Simulation summary

## HfCp(NMe2)3 adsorbed on TiN(111), with a full layer of NH in the places of the next N, molecularly adsorbed at 0.68 per nm²
rev-vdW-DF2 results
remark: not checked against measurements; an idealized termination
adsorption energy (negative if bound): -0.72 eV

## one Nb atom on free-standing monolayer 1H-MoS2 with two neighbouring S vacancies in the upper face
r2SCAN+rVV10 results
remark: not checked against measurements; from below, a trap on the path costs more to leave
barrier to pass through the sheet from where it lands (from above): 3.70 eV
barrier to pass through the sheet from where it lands (from below): 0.71 eV

## amorphous MoO<sub>3</sub> with 4.1 × 10¹⁴ OH/cm² (model of Mo native oxide), reaction O-[C3H9Si]* + MoO2Cl2 → O-MoOCl2(O[C3H9Si])* at a full inhibitor layer of (dimethylamino)trimethylsilane (bound by SiMe3(NMe2) + H* → SiC3H9* + C2H7N; 2.7 per nm²), surface cell area 1.46 nm², p = 10 Pa
transition-state theory on r2SCAN+rVV10 results
remark: not checked against measurements; from a constrained structure, not a true saddle; one patch of a glass that a learned potential made; the product can fall back, so it assumes a further step that takes 1 s; with estimated vibrations
log10 of the net rate per site in s⁻¹, ignoring competing reactions (250 °C): -10.5
log10 of the net rate per site in s⁻¹, ignoring competing reactions (400 °C): -11.4
log10 of the net rate per site in s⁻¹, ignoring competing reactions (550 °C): -11.9

## bare RuAl(110), surface Ru atom (bonded to H, 6 Al and 4 Ru; 0.1 Å above the adsorbate-free surface's top heavy atom; one of 2 alike) beside intact adsorbed GaEt3, coverage 1.00 per nm²
r2SCAN on r2SCAN+rVV10 geometries results
remark: partly dissociated, with a bond stretched by over 18%; at best metastable, as a reacted form is lower
Bader charge of Ru (ground state): -1.70 e
Bader charge of Ru (with the core hole, counting its charge): -1.53 e
range of the initial-state Ru 3d5/2 shifts over the like atoms (highest less lowest): 0.07 eV

## a-Al<sub>2</sub>O<sub>3</sub> with an OH site density of 7.2 sites/nm², reaction OH* + aniline → NHPh* + H2O, in-plane cell area 1.11 nm²
HSE06-D3(BJ)//r2SCAN+rVV10 results
remark: r2SCAN+rVV10 missed its lab check on barriers; one patch of a glass that a learned potential made; the slab has a lower form
activation barrier (from the adsorbed state): 1.60 eV
transition-state energy (relative to the separated reactants): 0.09 eV

## InGaZnO<sub>4</sub> with an amorphous structure, Zn atom (bonded to 5 O at 1.91 to 2.13 Å), quenched structure 6, no defects
HSE06 on r2SCAN geometries results
remark: such values missed their lab check; a learned potential made the glass
quadrupole coupling C_Q of ⁶⁷Zn: 18.8 MHz

## Br_Si in NiSi(111) (Ni/Si-terminated, site depth 0.3 Å), lattice constants ordered b < a < c, bromine displaced from the site upon relaxation
rev-vdW-DF2 results
height of Br above the clean surface's top atoms: 1.03 Å
displacement of Br from the lattice site: 1.41 Å
distance from Br to the nearest Ni: 2.37 Å
Bader charge of Br: -0.38 e
largest displacement of a host atom: 0.18 Å

## (Ca, F) co-doped anatase TiO<sub>2</sub> (1 Ca_Ti + 2 F_O in 8 f.u.), lowest-energy configuration found, zero stress
HSE06 on r2SCAN+rVV10 geometries results
remark: the same calculation in r2SCAN+rVV10 missed its lab check; these methods wrongly put other TiO2 phases below rutile
energy relative to the rutile phase: -136.1 meV per formula unit

## Si, tin–nitrogen defect pair (Sn<sub>Si</sub>–N<sub>i</sub>), charge 0, spin 1/2, about Cs symmetry, nucleus: Si with 1 N at 1.76 Å and 3 Si at 2.33 to 2.44 Å, 3.05 Å from the atom with the most spin
PBEsol on HSE06 geometries results
remark: sensitive to the k-mesh
net spin on the atom (in its Voronoi cell): 0.011 electrons

## hydroxylated monoclinic ZrO2(-111), with 4.5 bridging OH per nm², reaction O-H* + MoCl5 → O-MoCl4* + HCl, 1.33 nm² cell
rev-vdW-DF2//r2SCAN+rVV10 results
remark: r2SCAN+rVV10 missed its lab check on barriers; a lower path may exist; includes a rearrangement of the surface
activation barrier (from the adsorbed state): 1.10 eV

## polar orthorhombic (Pca21) Hf0.5Zr0.5O2 with Ta on 3.12% of the cation sites and N on 1.56% of the anion sites, stress-free, one quasi-random Zr16Hf15TaO63N cell, uniform polarization reversal through the tetragonal structure
DFT (LDA) results
remark: the same calculation in r2SCAN+rVV10 missed its lab check; real films switch at far lower fields
intrinsic coercive field from the path's steepest slope (forward): 14.4 MV/cm
intrinsic coercive field from the path's steepest slope (backward): 14.7 MV/cm

## Al in Fm-3m, free-standing [110] nanowire (d = 2.66 nm), 99 atoms per unit cell
DFT (r2SCAN) results
remark: this method missed its lab check on elements' work functions
work function: 4.16 eV

## amorphous In-Ga-Zn oxide (In:Ga:Zn = 3:2:1), Zn atom (bonded to 5 O; 2.69 Å from the defect) at interstitial H (charge +1; as a hydroxyl; nearest metals In at 2.4 Å, In at 2.6 Å, Ga at 2.6 Å, Ga at 2.6 Å and Zn at 2.7 Å)
DFT (r2SCAN) results
remark: not checked against measurements; a learned potential made the glass; without the cell's charged background, about 0.2 eV higher per unit of positive charge; with the core hole its sign may differ
initial-state Zn 1s binding-energy shift (relative to its element's mean in the defect-free film): -0.17 eV
initial-state Zn 1s binding-energy shift (relative to the same atom without the defect): 0.19 eV

## reaction 9 CoSi2(s) + CoCp(CO)2(g) → 10 CoSi(s) + SiO2(s) + 7 SiC(s) + 5/2 H2(g)
RPBE//rev-vdW-DF2 results
remark: this method missed its lab check, putting depositions too far uphill
electronic reaction energy: -6.83 eV
reaction free energy with each gas at 1 bar (200 °C): -7.10 eV
reaction free energy with each gas at 1 bar (300 °C): -7.07 eV
reaction free energy with each gas at 1 bar (400 °C): -7.01 eV

## formation of surface-bound Al(N(CH<sub>3</sub>)<sub>2</sub>)Cl and N(CH<sub>3</sub>)<sub>2</sub> species from adsorbed Al(N(CH<sub>3</sub>)<sub>2</sub>)2Cl on the (110) face of CoAl terminated by aluminum and cobalt
r2SCAN+rVV10//rev-vdW-DF2 results
remark: the same calculation in rev-vdW-DF2 missed its lab check; the barrier may be far too high, as the path may not begin at the reactant's lowest pose; the slab's lower magnetic state isn't used
activation barrier from the adsorbed reactant: 0.27 eV
energy of the transition state relative to the gas-phase reactant: -2.42 eV

## gaseous Zr(MeCp)⁺, triplet, cation of: (methylcyclopentadienyl)zirconium
ωB97X-D3(BJ) results
shortest Zr-C distance (center to ligand): 2.359 Å
longest Zr-C distance (center to ligand): 2.451 Å